DFT results

1. RhPt9Sn2 (P4/mmm): r²SCAN+SOC MAE -2.8 meV per magnetic atom
2. Ti₆Co₅Ir (Immm): r²SCAN+SOC MAE 0.032 meV per magnetic atom, anisotropy field 1.0 T